Simulation summary

DFT (r2SCAN) gives Zr6Bi2As (P-62m) a stiffness matrix element C11 of 170 GPa, a stiffness matrix element C12 of 92.9 GPa, a stiffness matrix element C13 of 79.5 GPa, a stiffness matrix element C33 of 164 GPa and a stiffness matrix element C44 of 61.7 GPa.